Calculated properties

With r2SCAN on r2SCAN+rVV10 geometries, we obtain for 2H-WSe2 (P63/mmc) with Ti on 4.17% of the W sites (6.7×10²⁰ cm⁻³) (bulk layered crystal, periodic array of neutral dopants, at the undoped r2SCAN+rVV10 lattice, no spin-orbit coupling) (remark: not checked against measurements) a shift on doping of the lowest level into which the conduction band edge splits (minority spin) of 0.012 eV, a spectral weight of the lowest level into which the conduction band edge splits (minority spin) of 43 %, a shift on doping of the second-lowest level into which the conduction band edge splits (minority spin) of 0.069 eV, a spectral weight of the second-lowest level into which the conduction band edge splits (minority spin) of 27 %, a shift on doping of the third-lowest level into which the conduction band edge splits (minority spin) of 0.126 eV and a spectral weight of the third-lowest level into which the conduction band edge splits (minority spin) of 27 %. With r2SCAN+rVV10//rev-vdW-DF2, we obtain for the Al(CH3)ClI* → AlClI* + CH3* step on Al-terminated D0₂₃ ZrAl3(110) (remark: the same calculation in rev-vdW-DF2 missed its lab check; the top lies below the separated reactants or products) an activation barrier from the adsorbed reactant of 0.23 eV and an energy of the transition state relative to the gas-phase reactant of -1.89 eV. Calculations on the reaction SiHCl3* → SiCl3* + H* on Ni/Si-terminated NiSi(111) precovered with 7.8 Ni per nm² (1.16 nm² cell) with rev-vdW-DF2 (remark: this method missed its lab check on clean surfaces' barriers; no saddle, as the path falls straight to the products) yield an energy of the proposed path's top relative to the gas-phase reactant of -1.49 eV. With HSE06 ΔSCF on r2SCAN+rVV10 geometries, we obtain for a surface Hf atom (bonded to 6 O, and to Cl of the adsorbate; 1.9 Å below the adsorbate-free surface's top heavy atom; one of 2 alike) beside reacted PCl3 (split into Cl2P (on Hf and O) and Cl (on Hf)) on hydroxylated monoclinic HfO2(-111) surface (2.3 terminal OH/nm², 2.3 bridging OH/nm²) (coverage 0.76 per nm²) (remark: its lab check passed, but had no case like this; other products may be lower; less sure for a transition metal in a compound) a core-level Hf 4f7/2 binding-energy shift (relative to the substrate's own line) of 0.03 eV. With r2SCAN-D4//ωB97X-D3(BJ), we obtain for the protonolysis reaction AlF3(g) + PH3(g) → Al(PH2)F2(g) + HF(g) a reaction enthalpy at 298 K of 123.6 kJ/mol. With ωB97M-V//ωB97X-D3(BJ), we obtain for the gas-phase dissociation IrCp(CO)(thf)⁻ (in loosely held pieces) → Ir(CO)(thf)⁻ + Cp (thf: tetrahydrofuran) (remark: not checked against measurements) a dissociation energy at 0 K of 3.36 eV. With HISS, we obtain for interstitial H near the interface of amorphous HfO2 on amorphous Al2O3 (5.8 Å into the amorphous HfO2 from interface 1, bonded to 1 O at charge +1, bonded to 3 Hf at charge -1, Fermi level at the VBM of amorphous HfO2, against H2 molecules) (remark: one site in one model; not checked against measurements) a formation energy (charge +1) of -4.06 eV. Calculations on an O atom (bonded to 2 In and 1 Zn; 3.10 Å from the defect) at an O vacancy (charge 0; the missing O was bonded to 3 In and 1 Zn; nearest metals In at 1.9 Å, In at 2.2 Å, Zn at 2.5 Å, In at 2.6 Å and Ga at 3.2 Å) in a-InGaZnO (In:Ga:Zn = 4:1:1) with LAK on r2SCAN geometries (remark: such values missed their lab check; a learned potential made the glass) yield a quadrupole coupling C_Q of ¹⁷O of 4.91 MHz.